Relaxed structures from a DFT study of W on Si's site at the threading edge (a-type) dislocation in SiC (P63mc)

They can include metastable forms and reference structures, such as a clean host or a free molecule. Learned potentials proposed many of the starting structures, and made any amorphous part.

The defect in the dipole's cell (C240Si239W), relaxed in r2SCAN:
480
Lattice="13.9724 -16.1839 0.0157 16.7774 16.1839 -0.0009 0 0 10.0766" pbc="T T T"
Si 19.754 -5.735 0.016
Si 3.011 -3.272 0.005
Si 8.907 -3.334 0.008
Si 11.856 -3.202 0.008
Si 24.576 -3.052 0.013
Si 18.037 -3.05 0.014
Si 21.32 -2.894 0.016
Si 9.955 -0.526 0.006
Si 26.498 -0.409 0.018
Si 19.151 -0.259 0.037
Si 23.346 -0.3 0.043
Si 4.048 2.111 0.01
Si 7.652 2.099 0.023
Si 22.56 2.524 0.009
Si 16.813 13.044 0
Si 13.747 13.076 -0.001
Si 4.811 -0.773 0.076
Si 7.119 -0.804 0.111
C 5.961 -3.474 1.85
C 16.836 2.409 1.843
C 19.744 2.551 1.833
C 14.842 -13.966 1.901
C 10.422 -11.256 1.892
C 13.492 -11.276 1.9
C 16.627 -11.308 1.909
C 8.993 -8.604 1.885
C 12.035 -8.609 1.894
C 15.116 -8.586 1.903
C 18.235 -8.558 1.909
C 21.333 -8.53 1.911
C 7.484 -6.015 1.876
C 10.503 -5.969 1.888
C 13.531 -5.906 1.897
C 16.62 -5.839 1.904
C 19.762 -5.71 1.916
C 22.889 -5.725 1.911
C 8.911 -3.37 1.884
C 3.025 -3.266 1.887
C 11.856 -3.228 1.896
C 14.89 -3.166 1.898
C 24.616 -3.075 1.907
C 18.019 -3.05 1.911
C 21.366 -2.853 1.913
C 7.305 -0.764 1.935
C 4.681 -0.681 1.927
C 1.838 -0.494 1.876
C 10.04 -0.548 1.886
C 12.976 -0.458 1.889
C 15.976 -0.39 1.892
C 26.535 -0.418 1.907
C 29.592 -0.447 1.9
C 23.468 -0.32 1.927
C 18.857 -0.118 1.852
C 4.104 2.101 1.897
C 7.505 2.059 1.904
C 10.778 2.214 1.892
C 28.51 2.247 1.896
C 13.88 2.298 1.877
C 25.489 2.302 1.887
C 22.574 2.459 1.877
C 5.82 4.821 1.895
C 8.978 4.891 1.901
C 12.102 4.978 1.888
C 15.156 5.04 1.875
C 24.181 5.012 1.882
C 18.159 5.101 1.865
C 21.181 5.124 1.873
C 22.722 7.641 1.876
C 10.466 7.684 1.893
C 13.562 7.701 1.884
C 16.612 7.716 1.878
C 19.652 7.687 1.876
C 21.202 10.212 1.873
C 18.179 10.328 1.881
C 12.055 10.39 1.888
C 15.139 10.376 1.884
C 16.819 13.03 1.887
C 13.765 13.06 1.889
Si 13.207 -14.862 2.529
Si 11.915 -12.164 2.527
Si 15.016 -12.183 2.525
Si 10.496 -9.497 2.526
Si 13.564 -9.494 2.528
Si 16.671 -9.489 2.528
Si 19.79 -9.502 2.527
Si 8.999 -6.867 2.523
Si 5.948 -6.826 2.521
Si 12.03 -6.841 2.526
Si 15.096 -6.782 2.528
Si 18.216 -6.702 2.531
Si 21.325 -6.663 2.533
Si 4.452 -4.253 2.514
Si 7.457 -4.299 2.515
Si 10.425 -4.217 2.522
Si 13.416 -4.119 2.525
Si 16.512 -4.027 2.53
Si 26.136 -4.005 2.534
Si 22.952 -3.879 2.537
Si 19.721 -3.821 2.543
Si 5.983 -1.773 2.51
Si 8.735 -1.625 2.52
Si 3.195 -1.504 2.533
Si 11.578 -1.441 2.521
Si 14.565 -1.376 2.521
Si 17.649 -1.264 2.54
Si 24.91 -1.305 2.541
Si 28.003 -1.348 2.533
Si 5.708 0.981 2.472
Si 9.288 1.174 2.505
Si 2.368 1.256 2.506
Si 12.443 1.318 2.511
Si 15.473 1.39 2.508
Si 23.932 1.445 2.531
Si 26.92 1.353 2.531
Si 18.371 1.569 2.482
Si 4.209 3.918 2.502
Si 7.421 3.898 2.501
Si 10.594 4.02 2.508
Si 13.682 4.09 2.509
Si 25.642 4.066 2.524
Si 16.696 4.162 2.501
Si 22.641 4.192 2.525
Si 19.684 4.265 2.507
Si 8.928 6.73 2.516
Si 24.225 6.749 2.521
Si 12.033 6.783 2.514
Si 15.1 6.81 2.512
Si 18.13 6.836 2.513
Si 21.181 6.837 2.519
Si 19.667 9.411 2.518
Si 10.474 9.511 2.518
Si 13.586 9.486 2.516
Si 16.641 9.47 2.517
Si 15.258 12.147 2.518
Si 18.27 12.078 2.52
Si 17.064 14.804 2.517
Si 21.731 -0.994 2.599
Si 21.104 1.562 2.561
C 5.964 -1.861 4.328
C 13.25 -14.866 4.428
C 11.934 -12.173 4.423
C 15.032 -12.186 4.426
C 10.503 -9.508 4.417
C 13.573 -9.499 4.424
C 16.676 -9.492 4.43
C 19.793 -9.516 4.436
C 9.001 -6.881 4.407
C 12.031 -6.852 4.418
C 5.946 -6.833 4.401
C 15.097 -6.783 4.428
C 18.217 -6.712 4.438
C 21.327 -6.679 4.44
C 4.446 -4.279 4.387
C 7.46 -4.328 4.392
C 10.424 -4.244 4.406
C 13.401 -4.13 4.421
C 16.509 -4.014 4.435
C 26.154 -4.008 4.436
C 22.962 -3.906 4.449
C 8.766 -1.702 4.401
C 3.236 -1.525 4.408
C 11.548 -1.467 4.416
C 14.552 -1.389 4.416
C 28.038 -1.357 4.428
C 24.915 -1.306 4.432
C 17.717 -1.21 4.419
C 5.652 1.06 4.416
C 9.265 1.174 4.421
C 2.404 1.26 4.417
C 12.394 1.306 4.415
C 26.955 1.344 4.425
C 15.422 1.374 4.405
C 23.944 1.419 4.417
C 18.349 1.56 4.354
C 21.033 1.572 4.402
C 4.212 3.927 4.412
C 7.412 3.87 4.415
C 10.581 4.007 4.413
C 13.663 4.074 4.408
C 16.683 4.142 4.399
C 25.651 4.051 4.418
C 22.637 4.171 4.404
C 19.66 4.306 4.384
C 8.923 6.713 4.419
C 24.226 6.738 4.408
C 12.028 6.772 4.414
C 15.096 6.8 4.407
C 18.118 6.842 4.397
C 21.18 6.839 4.397
C 19.664 9.403 4.396
C 10.477 9.498 4.422
C 13.592 9.479 4.414
C 16.644 9.468 4.404
C 15.28 12.141 4.411
C 18.287 12.07 4.4
C 17.11 14.79 4.413
C 19.73 -3.842 4.451
C 21.617 -1.104 4.482
W 19.547 -0.189 4.946
Si 14.87 -13.972 5.049
Si 10.431 -11.268 5.047
Si 13.506 -11.283 5.046
Si 16.633 -11.314 5.042
Si 8.992 -8.615 5.044
Si 12.038 -8.618 5.045
Si 15.119 -8.59 5.046
Si 18.235 -8.571 5.048
Si 21.333 -8.546 5.049
Si 7.481 -6.033 5.042
Si 10.498 -5.986 5.044
Si 13.523 -5.912 5.045
Si 5.957 -3.521 5.045
Si 8.903 -3.425 5.048
Si 3.05 -3.28 5.034
Si 11.831 -3.244 5.043
Si 14.865 -3.164 5.044
Si 4.796 -0.698 5.001
Si 12.931 -0.471 5.043
Si 15.983 -0.384 5.025
Si 23.43 -0.321 5.038
Si 7.499 2.016 5.039
Si 4.104 2.114 5.023
Si 10.757 2.206 5.036
Si 13.852 2.281 5.034
Si 16.835 2.366 5.028
Si 22.537 2.413 5.036
Si 19.69 2.587 5.012
Si 5.819 4.807 5.031
Si 8.97 4.866 5.027
Si 12.093 4.963 5.03
Si 15.149 5.021 5.029
Si 24.178 4.996 5.042
Si 18.141 5.108 5.029
Si 21.173 5.117 5.029
Si 22.718 7.633 5.039
Si 10.468 7.667 5.033
Si 13.564 7.691 5.033
Si 16.61 7.715 5.033
Si 19.649 7.682 5.034
Si 21.199 10.199 5.038
Si 18.188 10.323 5.034
Si 12.067 10.385 5.037
Si 15.151 10.373 5.036
Si 16.85 13.023 5.036
Si 13.795 13.058 5.037
Si 16.618 -5.838 5.05
Si 19.76 -5.736 5.05
Si 22.9 -5.748 5.053
Si 24.637 -3.073 5.058
Si 18.03 -3.028 5.054
Si 21.388 -2.93 5.062
Si 7.28 -1.026 5.098
Si 9.976 -0.565 5.062
Si 1.913 -0.503 5.057
Si 29.646 -0.453 5.055
Si 26.57 -0.422 5.051
Si 28.538 2.237 5.05
Si 25.497 2.283 5.053
C 14.86 -13.967 6.943
C 10.432 -11.253 6.933
C 13.499 -11.272 6.936
C 16.625 -11.307 6.938
C 9.001 -8.585 6.924
C 12.037 -8.6 6.932
C 15.115 -8.586 6.939
C 18.234 -8.575 6.947
C 21.334 -8.546 6.948
C 7.486 -6 6.916
C 10.496 -5.95 6.926
C 13.524 -5.898 6.935
C 16.617 -5.846 6.945
C 5.957 -3.499 6.906
C 8.876 -3.352 6.914
C 3.043 -3.278 6.904
C 11.822 -3.221 6.927
C 14.871 -3.164 6.936
C 5.136 -0.783 6.875
C 6.778 -0.808 6.888
C 9.818 -0.55 6.939
C 2.035 -0.508 6.939
C 12.89 -0.468 6.929
C 29.673 -0.452 6.943
C 15.946 -0.418 6.912
C 18.993 -0.358 6.874
C 26.589 -0.423 6.94
C 23.53 -0.342 6.919
C 4.106 2.116 6.927
C 7.588 2.09 6.936
C 10.801 2.228 6.932
C 28.533 2.244 6.939
C 13.882 2.291 6.924
C 25.506 2.295 6.938
C 16.874 2.361 6.914
C 22.616 2.538 6.898
C 19.731 2.593 6.89
C 5.83 4.799 6.933
C 8.996 4.902 6.923
C 12.111 4.985 6.923
C 15.166 5.033 6.916
C 24.198 5.047 6.92
C 18.155 5.124 6.908
C 21.178 5.174 6.898
C 10.47 7.685 6.929
C 13.568 7.706 6.924
C 16.613 7.729 6.916
C 19.647 7.711 6.909
C 22.723 7.668 6.914
C 21.198 10.223 6.911
C 18.183 10.339 6.914
C 12.055 10.398 6.931
C 15.146 10.387 6.923
C 16.847 13.034 6.92
C 13.778 13.066 6.926
C 19.755 -5.742 6.952
C 22.882 -5.733 6.954
C 18.016 -3.073 6.952
C 24.598 -3.065 6.954
C 21.317 -2.891 6.971
Si 4.583 -2.492 7.545
Si 17.321 0.602 7.536
Si 20.115 0.916 7.539
Si 15.324 3.256 7.55
Si 21.188 3.482 7.55
Si 13.35 -13.051 7.569
Si 16.518 -13.11 7.571
Si 11.984 -10.372 7.566
Si 15.079 -10.39 7.566
Si 18.227 -10.43 7.568
Si 8.956 -10.32 7.565
Si 7.487 -7.715 7.563
Si 10.518 -7.707 7.565
Si 13.565 -7.69 7.566
Si 16.661 -7.669 7.567
Si 19.777 -7.61 7.57
Si 22.878 -7.585 7.572
Si 5.958 -5.183 7.563
Si 8.964 -5.098 7.567
Si 11.969 -5.006 7.564
Si 15.026 -4.963 7.565
Si 18.136 -4.888 7.569
Si 24.49 -4.864 7.572
Si 21.316 -4.779 7.58
Si 7.346 -2.547 7.569
Si 10.253 -2.332 7.564
Si 13.266 -2.258 7.561
Si 16.344 -2.198 7.561
Si 26.253 -2.194 7.572
Si 19.539 -2.11 7.582
Si 23.073 -2.086 7.58
Si 3.758 0.341 7.566
Si 8.096 0.337 7.585
Si 0.558 0.445 7.561
Si 11.246 0.451 7.566
Si 14.316 0.513 7.556
Si 25.146 0.531 7.571
Si 28.202 0.477 7.572
Si 22.331 0.852 7.57
Si 5.84 2.928 7.57
Si 9.129 3.093 7.557
Si 12.284 3.192 7.555
Si 27.063 3.168 7.57
Si 24.116 3.318 7.562
Si 18.247 3.396 7.552
Si 7.389 5.776 7.554
Si 10.522 5.863 7.552
Si 13.616 5.918 7.551
Si 16.641 5.978 7.552
Si 19.656 5.996 7.554
Si 22.711 5.955 7.56
Si 21.188 8.511 7.557
Si 12.022 8.599 7.554
Si 15.098 8.616 7.554
Si 18.142 8.595 7.553
Si 19.729 11.161 7.555
Si 13.635 11.287 7.555
Si 16.704 11.265 7.554
Si 18.424 13.902 7.555
Si 15.38 13.959 7.555
C 8.945 -10.315 9.448
C 7.49 -7.699 9.442
C 5.963 -5.152 9.434
C 8.981 -5.08 9.449
C 4.525 -2.477 9.429
C 7.404 -2.505 9.434
C 3.569 0.369 9.435
C 8.293 0.376 9.442
C 11.353 0.474 9.449
C 14.402 0.529 9.449
C 17.457 0.606 9.423
C 22.04 0.844 9.449
C 20.414 0.879 9.426
C 15.364 3.275 9.431
C 24.086 3.317 9.438
C 18.294 3.393 9.416
C 21.201 3.521 9.414
C 13.629 5.931 9.446
C 16.655 5.981 9.436
C 19.663 6.01 9.432
C 22.716 5.971 9.436
C 21.194 8.523 9.438
C 15.096 8.622 9.446
C 18.14 8.602 9.441
C 19.716 11.167 9.444
C 16.688 11.274 9.448
C 18.375 13.914 9.446
C 14.433 -15.726 9.461
C 16.489 -13.1 9.474
C 13.314 -13.04 9.464
C 11.971 -10.363 9.459
C 15.068 -10.382 9.468
C 18.227 -10.429 9.475
C 10.52 -7.699 9.453
C 13.566 -7.68 9.463
C 16.664 -7.661 9.47
C 19.776 -7.596 9.478
C 22.877 -7.576 9.476
C 11.984 -4.99 9.459
C 15.043 -4.951 9.464
C 18.149 -4.872 9.473
C 24.476 -4.857 9.472
C 21.313 -4.766 9.487
C 10.302 -2.307 9.453
C 13.314 -2.241 9.458
C 16.39 -2.184 9.464
C 26.208 -2.188 9.471
C 19.579 -2.063 9.495
C 23.025 -2.085 9.482
C 25.025 0.543 9.469
C 28.122 0.486 9.465
C 5.843 2.889 9.467
C 9.161 3.111 9.464
C 12.323 3.21 9.452
C 27.028 3.18 9.455
C 7.39 5.78 9.461
C 10.532 5.877 9.457
C 12.02 8.608 9.453
C 13.617 11.295 9.451
C 15.333 13.967 9.45
Si 16.93 2.381 10.05
Si 14.811 -13.962 10.088
Si 13.479 -11.266 10.086
Si 16.609 -11.301 10.088
Si 10.412 -11.242 10.084
Si 8.993 -8.578 10.082
Si 12.032 -8.592 10.084
Si 15.11 -8.579 10.085
Si 18.233 -8.568 10.087
Si 21.333 -8.536 10.089
Si 7.485 -5.979 10.081
Si 10.503 -5.943 10.083
Si 13.533 -5.887 10.083
Si 16.624 -5.834 10.085
Si 22.882 -5.728 10.089
Si 5.957 -3.435 10.064
Si 14.902 -3.147 10.083
Si 1.905 -0.497 10.069
Si 12.972 -0.448 10.08
Si 16.032 -0.388 10.079
Si 29.593 -0.443 10.09
Si 10.855 2.241 10.077
Si 13.939 2.308 10.068
Si 25.456 2.31 10.084
Si 28.484 2.252 10.087
Si 19.813 2.566 10.057
Si 5.83 4.799 10.072
Si 9.011 4.916 10.077
Si 12.131 4.998 10.072
Si 15.186 5.046 10.066
Si 24.18 5.045 10.081
Si 18.183 5.119 10.068
Si 21.184 5.186 10.081
Si 10.476 7.694 10.073
Si 13.572 7.715 10.071
Si 16.619 7.73 10.072
Si 19.652 7.721 10.076
Si 22.726 7.678 10.078
Si 21.202 10.242 10.077
Si 18.174 10.342 10.076
Si 12.047 10.407 10.072
Si 15.136 10.392 10.074

The defect in the dipole's cell (C240Si239W), relaxed in r2SCAN:
480
Lattice="13.9724 -16.1839 0.0157 16.7774 16.1839 -0.0009 0 0 10.0766" pbc="T T T"
Si 14.811 -13.96 0.015
Si 13.482 -11.262 0.013
Si 10.418 -11.233 0.017
Si 8.998 -8.568 0.012
Si 12.036 -8.586 0.01
Si 7.485 -5.974 0.008
Si 10.505 -5.937 0.008
Si 3.008 -3.268 0.009
Si 8.905 -3.332 0.01
Si 9.949 -0.525 0.006
Si 26.501 -0.405 0.025
Si 29.592 -0.438 0.017
Si 19.162 -0.257 0.022
Si 4.046 2.11 0.012
Si 7.647 2.096 0.022
Si 25.463 2.322 0.023
Si 28.487 2.259 0.017
Si 24.187 5.062 0.014
Si 21.184 5.198 0.01
Si 19.649 7.729 0.005
Si 22.726 7.686 0.009
Si 21.2 10.247 0.005
Si 18.17 10.348 0.003
Si 16.808 13.048 0.003
Si 13.741 13.08 0.001
Si 4.808 -0.771 0.078
Si 7.115 -0.803 0.113
Si 23.361 -0.317 0.107
Si 22.566 2.578 0.061
C 18.969 -0.119 1.849
C 16.848 2.407 1.848
C 19.72 2.598 1.814
C 14.842 -13.964 1.904
C 13.494 -11.273 1.903
C 16.626 -11.31 1.91
C 10.427 -11.249 1.9
C 9 -8.59 1.89
C 12.039 -8.604 1.897
C 15.118 -8.586 1.901
C 18.233 -8.566 1.906
C 21.331 -8.545 1.908
C 7.485 -6.009 1.88
C 10.506 -5.962 1.889
C 13.533 -5.903 1.895
C 16.622 -5.841 1.896
C 22.9 -5.767 1.904
C 19.762 -5.73 1.908
C 5.959 -3.471 1.852
C 8.911 -3.367 1.885
C 3.023 -3.262 1.89
C 11.857 -3.224 1.894
C 14.892 -3.164 1.892
C 18.03 -3.052 1.891
C 24.616 -3.086 1.907
C 21.387 -2.953 1.891
C 7.303 -0.763 1.936
C 4.68 -0.679 1.929
C 1.837 -0.491 1.879
C 10.037 -0.547 1.885
C 12.973 -0.456 1.885
C 15.983 -0.389 1.882
C 26.538 -0.413 1.911
C 29.592 -0.442 1.904
C 4.102 2.1 1.898
C 7.501 2.056 1.903
C 10.774 2.211 1.89
C 13.878 2.299 1.875
C 25.489 2.307 1.902
C 28.512 2.253 1.902
C 22.609 2.517 1.911
C 5.817 4.814 1.893
C 8.975 4.883 1.899
C 12.1 4.972 1.887
C 15.153 5.041 1.876
C 24.197 5.037 1.892
C 18.146 5.122 1.866
C 21.186 5.139 1.885
C 10.469 7.666 1.891
C 13.56 7.699 1.885
C 16.606 7.725 1.88
C 19.65 7.697 1.881
C 22.724 7.651 1.885
C 21.2 10.218 1.878
C 18.176 10.334 1.885
C 12.055 10.382 1.889
C 15.135 10.381 1.886
C 16.817 13.034 1.89
C 13.762 13.063 1.892
C 23.46 -0.326 1.963
Si 13.208 -14.858 2.534
Si 11.919 -12.159 2.534
Si 15.016 -12.182 2.528
Si 10.5 -9.489 2.532
Si 13.566 -9.492 2.53
Si 16.67 -9.492 2.527
Si 19.788 -9.511 2.525
Si 9.002 -6.857 2.528
Si 5.947 -6.817 2.527
Si 12.032 -6.836 2.527
Si 15.098 -6.783 2.524
Si 18.216 -6.713 2.524
Si 21.326 -6.685 2.53
Si 7.456 -4.294 2.518
Si 4.45 -4.247 2.518
Si 10.426 -4.213 2.523
Si 13.417 -4.117 2.521
Si 16.517 -4.029 2.518
Si 26.14 -4.013 2.537
Si 19.726 -3.851 2.535
Si 22.972 -3.946 2.547
Si 5.981 -1.77 2.513
Si 8.732 -1.624 2.521
Si 3.193 -1.501 2.536
Si 11.574 -1.439 2.517
Si 14.565 -1.374 2.505
Si 28.007 -1.346 2.541
Si 17.687 -1.247 2.476
Si 5.704 0.981 2.473
Si 9.282 1.172 2.503
Si 2.367 1.257 2.509
Si 12.438 1.319 2.506
Si 15.473 1.392 2.495
Si 26.924 1.359 2.541
Si 18.395 1.537 2.454
Si 4.206 3.916 2.503
Si 7.418 3.893 2.5
Si 10.591 4.015 2.507
Si 13.68 4.09 2.507
Si 25.648 4.077 2.539
Si 16.694 4.167 2.5
Si 19.67 4.305 2.511
Si 8.928 6.719 2.515
Si 12.034 6.774 2.515
Si 15.098 6.814 2.514
Si 24.235 6.77 2.533
Si 18.123 6.853 2.517
Si 21.18 6.853 2.528
Si 19.664 9.419 2.523
Si 10.481 9.485 2.518
Si 13.586 9.483 2.518
Si 16.637 9.478 2.52
Si 18.268 12.083 2.524
Si 15.256 12.15 2.522
Si 17.064 14.808 2.521
Si 24.934 -1.319 2.562
Si 23.933 1.452 2.566
Si 21.105 1.82 2.641
Si 22.666 4.248 2.565
Si 21.887 -1.265 2.666
C 5.959 -1.86 4.329
C 13.256 -14.863 4.433
C 11.939 -12.167 4.429
C 15.033 -12.185 4.428
C 10.506 -9.5 4.423
C 13.573 -9.499 4.425
C 16.675 -9.495 4.429
C 19.789 -9.526 4.434
C 9.003 -6.87 4.411
C 5.944 -6.828 4.407
C 12.03 -6.849 4.418
C 15.093 -6.79 4.424
C 18.216 -6.72 4.431
C 21.327 -6.7 4.436
C 4.444 -4.276 4.39
C 7.456 -4.326 4.394
C 10.421 -4.239 4.406
C 13.395 -4.133 4.416
C 16.499 -4.04 4.423
C 26.164 -4.024 4.438
C 19.734 -3.842 4.437
C 8.757 -1.702 4.401
C 3.236 -1.523 4.411
C 11.53 -1.468 4.411
C 14.506 -1.402 4.403
C 28.064 -1.356 4.435
C 17.607 -1.303 4.373
C 21.976 -1.307 4.41
C 25.003 -1.325 4.43
C 5.651 1.059 4.418
C 9.256 1.173 4.42
C 2.405 1.261 4.42
C 12.382 1.307 4.412
C 26.969 1.349 4.434
C 15.406 1.381 4.4
C 23.968 1.417 4.439
C 18.303 1.581 4.367
C 21.106 1.681 4.379
C 4.21 3.924 4.413
C 7.408 3.865 4.414
C 10.576 4.004 4.412
C 13.659 4.075 4.407
C 25.66 4.061 4.431
C 16.671 4.166 4.398
C 22.671 4.215 4.435
C 19.65 4.297 4.387
C 8.922 6.702 4.417
C 12.032 6.76 4.414
C 15.093 6.806 4.408
C 18.116 6.85 4.4
C 21.176 6.841 4.406
C 24.237 6.761 4.418
C 19.662 9.409 4.401
C 10.491 9.464 4.421
C 13.596 9.474 4.415
C 16.644 9.473 4.407
C 15.281 12.141 4.414
C 18.286 12.073 4.403
C 17.117 14.793 4.416
C 22.988 -3.991 4.453
Si 13.508 -11.281 5.05
Si 16.632 -11.315 5.043
Si 12.041 -8.613 5.048
Si 15.118 -8.593 5.045
Si 18.234 -8.577 5.045
Si 21.33 -8.559 5.047
Si 7.48 -6.029 5.046
Si 10.5 -5.98 5.046
Si 13.522 -5.915 5.043
Si 16.613 -5.851 5.042
Si 19.763 -5.745 5.042
Si 5.954 -3.518 5.048
Si 8.899 -3.423 5.05
Si 3.047 -3.277 5.037
Si 11.826 -3.242 5.041
Si 14.859 -3.178 5.037
Si 18.011 -3.069 5.039
Si 4.793 -0.697 5.004
Si 12.898 -0.469 5.041
Si 15.871 -0.376 5.034
Si 23.501 -0.366 5.004
Si 7.49 2.013 5.038
Si 4.102 2.113 5.025
Si 10.745 2.206 5.034
Si 13.832 2.288 5.034
Si 16.788 2.416 5.034
Si 19.713 2.568 5.013
Si 5.816 4.801 5.031
Si 8.965 4.86 5.026
Si 12.089 4.959 5.03
Si 15.138 5.035 5.031
Si 18.139 5.118 5.034
Si 21.173 5.117 5.044
Si 10.472 7.649 5.033
Si 22.718 7.638 5.047
Si 13.561 7.691 5.035
Si 16.607 7.721 5.036
Si 19.647 7.688 5.04
Si 21.197 10.204 5.043
Si 18.186 10.328 5.038
Si 12.069 10.372 5.038
Si 15.149 10.375 5.038
Si 16.849 13.026 5.039
Si 13.797 13.058 5.04
Si 14.872 -13.97 5.052
Si 10.439 -11.26 5.056
Si 9 -8.601 5.051
Si 22.915 -5.794 5.053
Si 24.645 -3.094 5.056
Si 21.442 -2.962 5.061
Si 7.273 -1.026 5.1
Si 9.963 -0.564 5.062
Si 1.914 -0.501 5.06
Si 29.656 -0.451 5.06
Si 26.601 -0.424 5.059
Si 18.668 -0.051 5.08
Si 28.546 2.243 5.057
Si 25.513 2.29 5.066
Si 22.573 2.443 5.057
Si 24.199 5.024 5.064
C 14.861 -13.965 6.946
C 13.502 -11.268 6.94
C 16.624 -11.308 6.938
C 10.439 -11.24 6.941
C 9.004 -8.577 6.931
C 12.041 -8.593 6.935
C 15.116 -8.584 6.938
C 18.231 -8.582 6.943
C 21.331 -8.559 6.946
C 7.484 -5.997 6.92
C 10.496 -5.945 6.928
C 13.524 -5.895 6.933
C 16.617 -5.846 6.939
C 19.748 -5.762 6.942
C 5.954 -3.497 6.909
C 8.872 -3.351 6.916
C 3.039 -3.275 6.907
C 11.819 -3.218 6.925
C 14.869 -3.161 6.928
C 18.019 -3.063 6.934
C 5.133 -0.782 6.877
C 6.773 -0.808 6.89
C 9.807 -0.55 6.939
C 2.034 -0.506 6.942
C 12.871 -0.465 6.926
C 15.912 -0.404 6.914
C 23.631 -0.42 6.859
C 29.677 -0.446 6.948
C 18.94 -0.296 6.868
C 4.103 2.115 6.928
C 7.581 2.087 6.936
C 10.791 2.227 6.93
C 13.867 2.296 6.924
C 28.537 2.253 6.946
C 16.845 2.38 6.914
C 22.596 2.527 6.915
C 19.7 2.613 6.873
C 5.827 4.793 6.932
C 8.991 4.895 6.922
C 12.106 4.982 6.923
C 15.156 5.042 6.918
C 18.144 5.139 6.91
C 24.202 5.055 6.939
C 21.171 5.178 6.912
C 10.469 7.672 6.929
C 13.563 7.706 6.925
C 16.606 7.738 6.918
C 19.642 7.718 6.915
C 22.721 7.672 6.922
C 21.195 10.227 6.916
C 18.179 10.345 6.918
C 12.053 10.391 6.932
C 15.141 10.392 6.925
C 16.843 13.038 6.923
C 13.769 13.072 6.929
C 22.883 -5.764 6.954
C 24.585 -3.082 6.955
C 21.311 -2.944 6.957
C 26.597 -0.409 6.951
C 25.523 2.318 6.951
Si 20.142 0.928 7.404
Si 4.579 -2.49 7.548
Si 19.55 -2.071 7.54
Si 18.226 3.411 7.544
Si 21.177 3.466 7.537
Si 16.517 -13.11 7.572
Si 13.353 -13.046 7.574
Si 11.989 -10.364 7.572
Si 15.08 -10.388 7.568
Si 18.225 -10.434 7.567
Si 8.961 -10.312 7.577
Si 7.487 -7.712 7.568
Si 10.521 -7.701 7.569
Si 13.568 -7.687 7.566
Si 16.662 -7.67 7.564
Si 19.773 -7.622 7.565
Si 5.956 -5.18 7.566
Si 8.963 -5.096 7.57
Si 11.97 -5.003 7.563
Si 15.028 -4.962 7.56
Si 18.141 -4.887 7.557
Si 24.482 -4.88 7.569
Si 21.309 -4.811 7.564
Si 7.343 -2.546 7.571
Si 10.249 -2.331 7.563
Si 13.261 -2.255 7.557
Si 16.341 -2.196 7.552
Si 26.239 -2.186 7.571
Si 23.024 -2.122 7.565
Si 3.755 0.342 7.569
Si 8.089 0.336 7.586
Si 0.558 0.448 7.565
Si 11.232 0.452 7.565
Si 14.29 0.519 7.559
Si 28.206 0.485 7.578
Si 17.28 0.627 7.56
Si 25.164 0.57 7.587
Si 5.835 2.925 7.569
Si 9.121 3.089 7.556
Si 12.272 3.193 7.555
Si 27.07 3.184 7.579
Si 15.304 3.269 7.555
Si 24.11 3.314 7.573
Si 7.385 5.768 7.552
Si 10.518 5.856 7.552
Si 13.607 5.922 7.553
Si 16.63 5.989 7.554
Si 19.652 6.002 7.561
Si 22.709 5.957 7.569
Si 21.186 8.515 7.563
Si 8.904 8.581 7.556
Si 12.017 8.594 7.555
Si 15.091 8.622 7.556
Si 18.138 8.602 7.557
Si 19.726 11.164 7.559
Si 13.627 11.291 7.557
Si 16.699 11.27 7.557
Si 18.421 13.906 7.558
Si 15.374 13.965 7.558
W 22.36 0.675 7.825
C 7.491 -7.694 9.448
C 5.961 -5.149 9.438
C 4.523 -2.476 9.431
C 7.402 -2.504 9.436
C 3.566 0.37 9.437
C 8.288 0.375 9.442
C 11.345 0.474 9.446
C 14.39 0.535 9.446
C 17.443 0.619 9.424
C 20.447 0.886 9.392
C 15.354 3.282 9.434
C 18.281 3.408 9.407
C 21.203 3.533 9.414
C 13.621 5.933 9.447
C 16.646 5.991 9.438
C 19.659 6.018 9.44
C 22.718 5.98 9.446
C 21.193 8.528 9.444
C 15.089 8.627 9.448
C 18.135 8.607 9.445
C 19.713 11.17 9.448
C 18.371 13.917 9.449
C 14.432 -15.723 9.464
C 16.488 -13.1 9.475
C 13.316 -13.036 9.469
C 11.976 -10.356 9.464
C 15.07 -10.38 9.469
C 18.226 -10.434 9.474
C 8.953 -10.304 9.458
C 10.524 -7.692 9.456
C 13.569 -7.676 9.463
C 16.666 -7.662 9.466
C 19.774 -7.607 9.472
C 22.875 -7.593 9.474
C 8.981 -5.077 9.452
C 11.986 -4.986 9.458
C 15.045 -4.948 9.458
C 18.152 -4.874 9.461
C 24.47 -4.862 9.471
C 21.312 -4.79 9.472
C 10.3 -2.306 9.452
C 13.313 -2.237 9.454
C 16.39 -2.178 9.454
C 26.201 -2.182 9.474
C 19.584 -2.058 9.462
C 23.008 -2.08 9.484
C 28.122 0.493 9.471
C 25.023 0.557 9.493
C 5.84 2.884 9.467
C 9.155 3.106 9.463
C 12.315 3.209 9.451
C 27.033 3.191 9.466
C 24.092 3.33 9.455
C 7.387 5.771 9.46
C 10.528 5.868 9.456
C 12.014 8.605 9.453
C 13.61 11.298 9.453
C 16.683 11.278 9.451
C 15.328 13.972 9.453
C 21.972 0.838 9.768
Si 19.806 2.585 10.025
Si 16.609 -11.302 10.089
Si 15.113 -8.577 10.084
Si 18.232 -8.574 10.084
Si 21.331 -8.547 10.086
Si 13.535 -5.883 10.081
Si 16.627 -5.835 10.077
Si 19.754 -5.748 10.084
Si 22.88 -5.747 10.084
Si 5.954 -3.433 10.067
Si 11.856 -3.199 10.082
Si 14.904 -3.144 10.075
Si 24.574 -3.057 10.088
Si 18.046 -3.048 10.068
Si 21.314 -2.92 10.07
Si 1.903 -0.495 10.072
Si 12.964 -0.445 10.076
Si 16.024 -0.381 10.072
Si 10.847 2.24 10.076
Si 13.93 2.312 10.067
Si 16.923 2.39 10.051
Si 5.827 4.793 10.071
Si 9.007 4.91 10.076
Si 12.126 4.996 10.072
Si 15.179 5.052 10.068
Si 18.174 5.132 10.068
Si 10.474 7.684 10.072
Si 13.566 7.716 10.072
Si 16.613 7.738 10.074
Si 12.042 10.404 10.073
Si 15.13 10.397 10.076
